We ran r2SCAN with HSE06 band edges on Mg on In's site in Bi3In5S12 [C2/m] (site 2c at 0 0 0.5, in the growth that favours it most) (remark: further charges may be stable) and found that its formation energy with Fermi level at valence band top (charge +1) is 0.96 eV and its formation energy with Fermi level at valence band top (charge -1) is 1.17 eV.

When the (010) facet of Ni<sub>3</sub>Pd<sub>7</sub> [C2/m] (Ni<sub>3</sub>Pd<sub>7</sub>-terminated, with Ni<sub>3</sub>Pd<sub>7</sub> beneath) is calculated with r2SCAN, the tensile surface stress averaged over directions is 2.5 N/m.

When the (112) facet of CaCuO<sub>2</sub> [P4/mmm] (terminated by a half-occupied layer of O, with CaCu beneath) is calculated with r2SCAN, the moment within spheres of topmost atoms (Cu) is 0.39 μB.

When a Nb-site vacancy in NbSe<sub>2</sub>Cl<sub>2</sub> [P-1] is calculated with r2SCAN+rVV10 with HSE06 band edges (remark: further charges may be stable), the zero phonon line (hole capture at charge -2) is 1.59 eV, the relaxation energy (hole capture at charge -2) is 0.47 eV, the mean phonon energy (hole capture at charge -2) is 12 meV, the lower bound on the Huang Rhys factor (hole capture at charge -2) is 38.2, the classical barrier to nonradiative capture (hole capture at charge -2) is 0.68 eV and the emission peak if radiative (hole capture at charge -2) is 1.13 eV.

When the (010) facet of Ba<sub>2</sub>MgHfSe<sub>5</sub> [Cmc2<sub>1</sub>] (terminated by a half-occupied layer of Se, with Mg beneath) is calculated with r2SCAN+rVV10, the surface energy is 0.64 J/m².

When the (100) surface of Co2VGa [Fm-3m] (ending in half a plane of Co over VGa) is calculated with r2SCAN, the tensile surface stress averaged over directions is 2.5 N/m.

When a H interstitial defect in Tb<sub>2</sub>SiCl<sub>2</sub> [P-3m1] (in the growth limit that most favours this defect) is calculated with r2SCAN+rVV10 with HSE06 band edges, the formation energy with Fermi level at valence band top (charge +1) is 0.89 eV, the formation energy with Fermi level at valence band top (charge 0) is 1.07 eV and the formation energy with Fermi level at valence band top (charge -1) is 1.79 eV.

When the (71-1) surface of Ga4SnO8 [C2/m] (ending in Ga4SnO8 over Ga4SnO8, from the bulk band edges) is calculated with HSE06, the ionization potential is 8.95 eV.

We ran r2SCAN on the (010) facet of Y<sub>6</sub>Ir<sub>2</sub>O [P2<sub>1</sub>/c] (terminated by 2 Y, with Ir beneath) and found that its surface energy is 1.15 J/m².

We ran r2SCAN+U+rVV10 on the (011) facet of NiSb<sub>2</sub>F<sub>12</sub> [P-1] (F-terminated, with F and F beneath) and found that its theoretical gap at face is 4.62 eV.

When the (110) facet of Ag<sub>2</sub>HgGeSe<sub>4</sub> [I-42m] (terminated by a half-occupied layer of Ag, with Se beneath) is calculated with r2SCAN+rVV10, the outer atoms move out from slab middle (Ag) is -0.99 Å.

When a neutral Si vacancy in Ba2Si3O8 [P21] (site 2a at 0.15 0.93 0.89, Si-rich) is calculated with r2SCAN, the change of net moment is 0.0 μB.

When a Sr self-interstitial in antiperovskite Sr<sub>3</sub>SnO [Pm-3m] is calculated with r2SCAN+rVV10 with HSE06 band edges (remark: further charges may be stable), the transition level above valence band (+2/+1) is 0.15 eV, the transition level below conduction band (+2/+1) is 0.00 eV, the transition level above valence band (+1/0) is 0.16 eV and the transition level below conduction band (+1/0) is 0.00 eV.

We ran HSE06 on a (21-30) slab of BaPtO3 [P63mc] (top layer O, then O, Ba and O, from the bulk band edges) and found that its ionization potential is 5.88 eV.

We ran r2SCAN on the (110) facet of Y<sub>2</sub>Rh<sub>3</sub>Ge<sub>5</sub> [Ibam] (Y-terminated, with Rh beneath) and found that its work function is 3.72 eV.

We ran HSE06 on F on O's site in Th2O(PO4)2 [Cmce] (site 4a at 0 0 0) and found that its transition level above valence band (+1/0) is 5.99 eV and its transition level below conduction band (+1/0) is 0.96 eV.